surface reaction Ir(CH$_2$CHCH$_2$)(CO)$_3$(ads) + H(ads) → Ir(CO)$_3$(ads) + CH$_3$CHCH$_2$(ads) on Si-terminated IrSi(011) (lattice parameters b < a < c); RPBE//rev-vdW-DF2 (remark: a lower path, on which other bonds change too, may exist; a much lower path may exist); E$_{act}$ vs. separately adsorbed reactants 0.95 eV
Ti(N(CH$_3$)$_2$)4(gas) + 2 SiH$_3$N(CH$_3$)$_2$(gas) → TiSi$_2$(solid) + 4 HN(CH$_3$)$_2$(gas) + 2 CH$_3$NCH$_2$(gas) + 2 H$_2$(gas); CCSD(T) with measured sublimation enthalpies and rev-vdW-DF2's formation energy of the solid; enthalpy of reaction at 298 K 2.38 eV
monoclinic ZrO$_2$ (P2$_1$/c), $\mathrm{Rh_{Zr}}$ defect, charge +2, spin 3/2, about C1 symmetry, nucleus: O with 3 Zr at 2.06 to 2.14 Å, 5.25 Å from the atom with the most spin; PBEsol on HSE06 geometries (remark: a lower, rearranged state exists; the sign means little, as η is near 1); ¹⁷O C$_Q$ -0.52 MHz
amorphous Ga$_2$O$_3$ network, reaction Ga-O + H2S → Ga-SH + H-O of one molecule with one Ga-O bond, avg. over 3 typical bond sites; rev-vdW-DF2 on r2SCAN+rVV10 geometries (remark: the same calculation in r2SCAN+rVV10 missed its lab check on reaction energies; a learned potential made the glass; the search is unsure in glasses with a metal; many such bonds gave no path; at some sites the attacked bond doesn't fully break; at some sites it includes a lasting rearrangement of the glass); reaction energy relative to the gas-phase molecule and the pristine glass (negative = exothermic) 1.41 eV
reaction Ru(acac)2(CO)$_2$* → Ru(CH$_3$C(O)CHC(CH$_2$)O)(acac)(CO)$_2$* + H* on Ru(0001) precovered with 7.5 O per nm², 1.59 nm² cell, acac: acetylacetonate; RPBE//rev-vdW-DF2; difference in gas-referenced transition-state energy between the covered and clean surfaces (covered − clean) 1.35 eV
In$_2$O$_3$(111) (bixbyite, clean surface), surface O atom (bonded to 3 In, and to B of the adsorbate; 0.2 Å above the adsorbate-free surface's top heavy atom) beside reacted BCl3 (split into BCl2 (on O) and Cl (on In)), 0.56 nm⁻² coverage; r2SCAN on r2SCAN+rVV10 geometries (remark: other products may be lower); O Bader charge (ground state) -1.49 e; final-state partial charge on O from Bader analysis, including the charge of the core hole -0.91 e
indium gallium oxide (amorphous, 1 In per 2 Ga), O atom (bonded to 4 In; 2.97 Å from the defect) at interstitial H (charge -1; as a hydroxyl; nearest metals In at 2.5 Å, In at 2.5 Å, Ga at 2.5 Å, Ga at 2.6 Å and In at 2.6 Å); r²SCAN (remark: such values missed their lab check; a learned potential made the glass; metals trap two of the electrons, and in HSE06 such forms are almost never as stable as charge +1); ¹⁷O NMR quadrupolar coupling parameter C_Q -2.98 MHz; electric field gradient asymmetry parameter 0.76
zinc blende SiC, $\mathrm{W_{Si}}$ defect, net magnetization 0 μB (q = +2), 1 μB (q = +1); HSE06 + one-dimensional multiphonon theory (remark: from an extrapolated curve; other routes probably dominate; such values missed their lab check badly, and real capture can be far faster); direct multiphonon electron capture cross-section at 300 K, charge state +2 1.6e-21 cm²; direct multiphonon electron capture cross-section at 150 K, charge state +2 2.5e-21 cm²; direct multiphonon electron capture cross-section at 450 K, charge state +2 1.6e-21 cm²; direct multiphonon electron capture coefficient at 300 K for the defect in charge state +2 3.3e-14 cm³/s; activation energy of the electron capture cross-section near 300 K, charge state +2 -0.01 eV
single bismuth adatom on the chlorine-terminated (111) surface of silicon (one chlorine atom per top-layer atom); r2SCAN+rVV10 (remark: this method missed its lab check on metal adatoms; one such structure, met by chance); E$_{ads}$ (free-atom reference) after it has entered or rearranged the surface -1.085 eV
monoclinic HfO$_2$ (P2$_1$/c), $\mathrm{Ti_{Hf}}$-$\mathrm{O_{i}}$ complex, charge +1, C1 symmetry, local vibrational mode: the only one, mainly a stretch of O-O; HSE06 at r2SCAN's lattice (remark: its lab check passed, but had no case like this); harmonic frequency 1100 1/cm
one N atom on free-standing graphene with a divacancy whose 4 rim atoms are replaced by O; HSE06-D3(BJ) on r2SCAN+rVV10 geometries (remark: barely checked against measurements); energy required to remove the atom from its most stable site to the free-atom state 2.03 eV; relative energy at the most stable site, ½ N$_2$ reference 2.84 eV; energy relative to an adatom on the pristine sheet, at its deepest site -1.62 eV
wurtzite GaN, $\mathrm{Pd_{Ga}}$ defect, charge -1, spin 1, about Cs symmetry, nucleus: Ga with 4 N at 1.90 to 1.96 Å, 3.24 Å from the atom with the most spin, mean of 2 alike; HSE; ⁶⁹Ga quadrupolar coupling constant C$_Q$ -13.1 MHz; asymmetry parameter η 0.23; net spin within the atom's Voronoi cell 0.002 electrons; s-projected spin magnetization within the atom's PAW sphere -0.002 electrons; atomic p spin population ρ$_p$ (PAW sphere) -0.002 electrons; d-orbital spin population in the atom's PAW sphere 0.004 electrons
In bulk diffusion in Mo (bcc); RPBE (remark: the same calculation in r2SCAN missed its lab check); E$_m$ of the substitutional In–Mo vacancy pair 1.46 eV
diamond (C), $\mathrm{Al_{C}}$-$\mathrm{Ge_{C}}$ complex, ground-state structure at each charge state q; HSE (remark: the pair may not be bound); (0/-1) charge transition level above the VBM at -1.5% hydrostatic volume change 3.199 eV; (0/-1) charge transition level above the VBM at +1.5% hydrostatic volume change 3.059 eV; charge transition level ε(0/-1) relative to the VBM at -2% biaxial strain in the (001) plane, most favorable defect orientation 3.165 eV; charge transition level ε(0/-1) relative to the VBM at +2% biaxial strain in the (001) plane, most favorable defect orientation 2.732 eV; thermodynamic transition level (0/-1) relative to the valence band maximum, uniaxial stress along [110] giving -1% strain, energetically preferred orientation 3.196 eV; thermodynamic transition level (0/-1) relative to the valence band maximum, uniaxial stress along [110] giving +1% strain, energetically preferred orientation 3.098 eV
bare (100) face of MgO, surface Mg atom (bonded to 5 O, and to N of the adsorbate; 0.1 Å above the adsorbate-free surface's top heavy atom) beside intact adsorbed SiH3(NMe2), 0.71 nm⁻² coverage; r2SCAN ΔSCF on r2SCAN+rVV10 geometries (remark: its lab check passed, but had no case like this); Mg 2p3/2 binding energy shift relative to the substrate peak 0.63 eV; initial-state term of ΔE$_B$(Mg 2p3/2) relative to the substrate line 0.52 eV; final-state relaxation term in BE(Mg 2p3/2) − BE(substrate Mg 2p3/2) 0.11 eV
RhAl (Pm$\bar{3}$m), Au diffusion via vacancies, Al-site substitutional–vacancy pair, vacancy also on the Al site; PBEsol on r2SCAN geometries (remark: the same calculation in r2SCAN missed its lab check); E$_a$ for diffusion at constant c$_v$ 2.80 eV